Simulation summary

Within HISS, Rb2AgCoCl6 [Fm-3m] is found to have a theoretical largest spacing between adjacent energy levels near the Fermi level of 2.929 eV and a theoretical energy gap between occupied and unoccupied states of 2.929 eV.